Simulation summary

| formula | space group | theory | result |
|---|---|---|---|
| monoclinic Na<sub>3</sub>Cd<sub>2</sub>SbS<sub>6</sub> | C2/m, monoclinic | r²SCAN | band centre from the valence band top (filled shells, S 3p) -1.90 eV |
| monoclinic Cs<sub>3</sub>InSe<sub>3</sub> | C2/m, monoclinic | r2SCAN+rVV10 | band centre from the valence band top (filled shells, Se 4p) -0.81 eV |
| monoclinic CH<sub>6</sub>BeCl<sub>3</sub>P | Pc, monoclinic | r2SCAN+rVV10 | band centre from the valence band top (filled shells, Cl 3p) -1.09 eV |
| LaAgTe2 | P21/c | r2SCAN+rVV10 | band centre from the valence band top (filled shells, Te 5s) -10.53 eV; electrons per atom (filled shells, Te 5p) 4.6; band centre from the valence band top (filled shells, Te 5p) -2.03 eV |
| orthorhombic NaIn<sub>2</sub>VCl<sub>6</sub> | Pnnm, orthorhombic | r2SCAN+U+rVV10 | band centre from the valence band top (filled shells, Cl 3p) -2.49 eV |
| tetragonal Cs<sub>2</sub>SrYbSb<sub>2</sub> | P-4m2, tetragonal | r2SCAN+rVV10 | band centre from the valence band top (filled shells, Sb 5s) -8.97 eV; electrons per atom (filled shells, Sb 5p) 4.5; band centre from the valence band top (filled shells, Sb 5p) -2.10 eV |
| monoclinic PuTiBr<sub>6</sub> | C2/m, monoclinic | r2SCAN+U+rVV10 | band centre from the valence band top (filled shells, Br 4p) -2.94 eV |
| trigonal Y<sub>3</sub>TeI<sub>7</sub> | P3m1, trigonal | r2SCAN+rVV10 | band centre from the valence band top (filled shells, I 5p) -1.76 eV |